Simulation summary

compound, space group, system, method, DOS within ~0.4 eV of EF [states/eV per atom]
tetragonal calcium rhodium silver nitride Ca2RhAgN, No. 123, "Zr_Ca, 1 in every 12 substituted", r2SCAN+D3(BJ)-ATM, 0.378